{"compound": "Si(111), with one H on each top Si atom, then modified (H replaced by Cl: 7.8 per nm²)", "system": "recoil ejection of SiCl from the surface, kick along the outward normal to the group SiCl as a whole, which has 3 Si-Si bonds to the surface and whose Si lies 2.06 Å below the highest atom, 1.15 nm² cell at 0 K, one trajectory after a recoil of 8.435 eV", "method": "r2SCAN molecular dynamics", "net restoring force F acting on the recoiling SiCl at 10.16 fs [eV/Å]": 3.18, "net restoring force F acting on the recoiling SiCl at 21.43 fs [eV/Å]": 4.51, "net restoring force F acting on the recoiling SiCl at 36.61 fs [eV/Å]": 3.81, "net restoring force F acting on the recoiling SiCl at 53.55 fs [eV/Å]": 1.89, "net restoring force F acting on the recoiling SiCl at 78.44 fs [eV/Å]": 1.10, "net restoring force F acting on the recoiling SiCl at 106.33 fs [eV/Å]": 0.57}